(CH3)3CNH2/MoSi2(110) (tetragonal phase, Mo/Si-terminated); detailed balance with unit sticking on rev-vdW-DF2 (remark: this method missed its lab check on binding energies); lg(k_des/s⁻¹) at T = 200 °C 3.5; lg(k_des/s⁻¹) at T = 300 °C 5.8; lg(k_des/s⁻¹) at T = 400 °C 7.5
CH3OH adsorbed on the Si-terminated C54 TiSi2(111) surface; detailed balance with unit sticking on rev-vdW-DF2 (remark: this method missed its lab check on binding energies); lg(k_des/s⁻¹) at T = 200 °C 11.9; lg(k_des/s⁻¹) at T = 300 °C 12.6; lg(k_des/s⁻¹) at T = 400 °C 13.1
MoO2I adsorbed on Mo(110); detailed balance with unit sticking on r2SCAN+rVV10//rev-vdW-DF2 (remark: the same calculation in rev-vdW-DF2 missed its lab check on binding energies; a bond is so stretched that an adsorbate may be little more than its pieces; some starts fell apart, so it may be short-lived); lg(k_des/s⁻¹) at T = 200 °C -52.1; lg(k_des/s⁻¹) at T = 300 °C -39.7; lg(k_des/s⁻¹) at T = 400 °C -31.0
CH4 adsorbate on Ir(211); detailed balance with unit sticking on optB88-vdW//rev-vdW-DF2 (remark: the same calculation in rev-vdW-DF2 missed its lab check on binding energies); lg(k_des/s⁻¹) at T = 200 °C 11.6; lg(k_des/s⁻¹) at T = 300 °C 11.9; lg(k_des/s⁻¹) at T = 400 °C 12.0
Al(Me-amd)(CH3)2 adsorbed on Ru(0001), Me-amd: N,N'-dimethylacetamidinate; detailed balance with unit sticking on rev-vdW-DF2 (remark: this method missed its lab check on binding energies; a bond is so stretched that an adsorbate may be little more than its pieces; some starts fell apart, so it may be short-lived); lg(k_des/s⁻¹) at T = 200 °C -6.6; lg(k_des/s⁻¹) at T = 300 °C -1.6; lg(k_des/s⁻¹) at T = 400 °C 1.8
NH3 adsorbed on Al/Ni-terminated NiAl(110); detailed balance with unit sticking on r2SCAN+rVV10//rev-vdW-DF2 (remark: the same calculation in rev-vdW-DF2 missed its lab check on binding energies); lg(k_des/s⁻¹) at T = 200 °C 5.6; lg(k_des/s⁻¹) at T = 300 °C 7.2; lg(k_des/s⁻¹) at T = 400 °C 8.3